Simulation summary

hybrid DFT (HSE06) predicts that a Pb-for-Mg substitution (Pb_{Mg}) in rock-salt MgO (charge +1, spin 1/2, about Oh symmetry, nucleus: Mg with 6 O at 2.06 to 2.16 Å, 3.06 Å from the atom with the most spin, mean of 12 alike) (remark: the isotropic part lacks core polarization) has a principal value of A(²⁵Mg) with the lowest magnitude of 0.48 MHz, a magnesium-25 hyperfine interaction along the principal axis of second-strongest coupling of 0.63 MHz and a ²⁵Mg HFC principal component Aii (largest in magnitude) of 0.71 MHz.